V3Ti4C3N4 (R3m), Mn_V center (site 3 of 3), doped with 11.1% manganese / DFT-PBEsol / average DOS within approximately ±0.4 eV of the Fermi level: 0.483 states/eV per atom / spin polarization near EF: 0.12 % / net spin magnetization integrated over the cell: 2.448 μB / maximum local spin moment: 2.240 μB
HgZn3Se4 (Pmn21), P substituting for Se (site 1 of 3), 1 in 16 / DFT-HSE06 / calculated largest spacing between adjacent energy levels near the Fermi level: 1.573 eV / calculated gap between the highest occupied and lowest unoccupied levels: 0.000 eV
WTa6C7 (C2/m), (001) surface plane, 13.9 Å slab / DFT-HSE06 / calculated bandgap: 0.00 eV
InNiRbCl6 (P312), (11-20) surface plane, 6.3 Å slab / PBEsol+SOC / magnetic moment per atom: 0.22 μ_B/atom
LN-type TiZnO3, Sn_Ti center, substituted fraction x = 1/8 / MS1 / calculated largest spacing between adjacent energy levels near the Fermi level: 3.344 eV / calculated gap between the highest occupied and lowest unoccupied levels: 3.344 eV; vs experiment: undoped TiZnO3 (R-3): band gap 3.1 eV
CuC4N3 (Ima2) / rev-vdW-DF2 / me*: 2.12 m₀
SnAg2S2Te (Cmc21), (100) surface plane, 6.1 Å slab / GAM / calculated bandgap: 1.52 eV
Sc4Ge2O (I4/mmm) / DFT-PBEsol / average DOS within approximately ±0.2 eV of the Fermi level: 1.048 states/eV per atom / VRH shear modulus G: 53.22 GPa / E_Hill: 136.4 GPa / c11: 205.8 GPa / c12: 56.34 GPa / c13: 66.43 GPa
GaPSe3Te (P1), Si_Ga center, substituted fraction x = 1/6 / DFT-r2SCAN / ΔE_sub: 1.56 eV
Zn6Y2Ge3 (P-62m) / r²SCAN+rVV10 (remark: doubtful: it includes the strain energy of another functional's geometry) / E_f: -0.45 eV per atom
CuAgBa2O4 (P4/mmm) / SevenNet-0 (machine-learned potential) / cell volume per atom: 16.7 A^3/atom
ordered Hf0.5Zr0.5S1.75Se0.25 (P3m1) / r²SCAN+D3(BJ) / cell length a: 3.667 Å / c lattice constant: 23.59 Å
Pd2NbZr3 (P4/mmm), (101) surface plane, 12.7 Å slab / DFT-HSE06 / calculated bandgap: 0.00 eV
PdK2Te2 (Cmc21) / r²SCAN+SOC / hole effective mass (harmonic mean over directions): 1.337 m₀
β-Ga2Se3 (Cc), Ti substituting for Ga (site 2 of 2), 1 in 12 / DFT-r2SCAN / cell length a: 6.732 Å / unit-cell edge length b: 11.86 Å / c lattice constant: 6.698 Å / average distance from the impurity site to the 4 nearest atoms: 2.483 Å / atomic volume change ΔΩ/Ω0: 1.039 %
B7P3As2Sb2 (R3m) / HSEsol+SOC / calculated largest spacing between adjacent energy levels near the Fermi level: 0.557 eV / calculated gap between the highest occupied and lowest unoccupied levels: 0.557 eV